formula & symmetry & case & functional & remark & mean electron effective mass [m_e] \\
\hline
beta-AlGaO$_3$ & - & - & GGA-PBE & - & 0.31 \\
GaInN$_2$ & Cm, no. 8 & uniaxially strained by -3% along [001] & revPBE+D3(BJ) & - & 0.08 \\
GeSi$_2$O$_6$ & C2, no. 5 & +1.6% biaxial strain in (100), no Poisson relaxation & GGA-PBEsol & - & 0.53 \\
AlBNAs & P-6m2 & - & LDA & - & 0.24 \\
Mo$_4$S$_5$Se$_3$ & P3m1, no. 156 & - & LDA & - & 0.66 \\
Cs$_2$S$_3$ & Cmc2$_1$, no. 36 & - & PBE+D3(BJ) & - & 0.66 \\
Rb2Ca2Cl5Br & Cmmm & - & GGA-PBEsol & - & 0.41 \\
Hf$_2$SrCaO$_6$ & P4/mmm, no. 123 & - & GGA-PBEsol & - & 0.47 \\
Zn$_5$STe$_4$ & R3m, no. 160 & (0001)-plane biaxial strain: +2.4% & GGA-PBEsol & - & 0.11 \\
HFeO2 & P-1 & at 4 GPa & GGA-PBEsol & doubtful & 4.75 \\
PdPtS$_4$ & - & sheet, biaxial strain ε$_∥$ = -1.5% & rev-vdW-DF2 & doubtful & 0.43 \\
HfSiC$_2$ & P3m1, no. 156 & - & GGA-PBEsol & - & 0.75 \\
BeK$_4$PAs & R3m, no. 160 & sheared by +3.38% between the [1$\bar{1}$00] and [0001] axes & GLLB-SC & - & 0.36 \\
SnHfO$_4$ & P2$_1$/m, no. 11 & +1% biaxial strain in (010), no Poisson relaxation & GGA-PBEsol & - & 0.41 \\
HfGeO$_4$ & I4$_1$/a, no. 88 & sheared by +2.25% between the [100] and [001] axes & GGA-PBEsol & doubtful: the result may have an error that comes from the set-up or the analysis & 0.74 \\
BaH$_2$GeO$_4$ & I$\bar{4}$2d, no. 122 & - & GGA-PBEsol & - & 0.42 \\
In$_4$PAs$_3$ & I$\bar{4}$2m, no. 121 & - & mBJ & - & 0.05 \\
Zn$_2$CdTe$_3$ & P3m1, no. 156 & - & GGA-PBE & - & 0.07 \\
Cu2Cd3P10 & R3m & -0.5% uniaxial strain along [1-100] & GGA-PBEsol & doubtful & 0.23 \\
rock-salt RbH & Fm-3m & - & GGA-PBE & doubtful: the differences between the cells may be largely numerical noise or rounding & 0.48 \\
LuRbAsI & R3m, no. 160 & - & GGA-PBE & - & 0.71 \\
GeC$_7$ & P$\bar{4}$3m, no. 215 & +1% biaxial strain in (001), no Poisson relaxation & GGA-PBEsol & - & 0.42 \\
Cu$_4$NCl & P$\bar{4}$3m, no. 215 & - & PBE+U & - & 0.44 \\
ZrBaS$_3$ & P3m1, no. 156 & - & PW91 & - & 0.80 \\